Calculated properties

Q: What does r2SCAN meta-GGA give for the TlAg12Ga5B6O24 (1-10) surface (C2, #5) (remark: may be polar)?
A: The surface energy is 0.67 J/m².

Task: estimate the r²SCAN+rVV10 result for the KBi3O3SIF (11-4) surface (P2_1/m, #11).
Answer: surface energy 0.53 J/m²